Calculated properties

Within WC, a substitutional manganese impurity at the copper site (Mn_Cu) in Pt2CuAl [P4/mmm] (12.5% Mn) is found to have a mean density of states in a window of roughly ±0.4 eV centred on EF of 0.242 states/eV per atom, a spin polarization around the Fermi energy of -11.21 %, a net μ_spin per cell of 4.058 Bohr magnetons and a highest spin magnetic moment among all atomic sites of 3.523 Bohr magnetons.

Ni4GeSi3 [Pmn21] was studied in HSE06, where its mean density of states in a window of roughly ±0.4 eV centred on EF equals 0.209 states/eV per atom.

MgIr3 [I4/mmm] was studied in r²SCAN, where its mean density of states in a window of roughly ±0.4 eV centred on EF equals 0.633 states/eV per atom.

Within optB88-vdW, a substitutional tantalum impurity at the titanium site (Ta_Ti) in TiIrZn2 [F-43m] (1 in 8) is found to have a mean density of states in a window of roughly ±0.4 eV centred on EF of 0.630 states/eV per atom.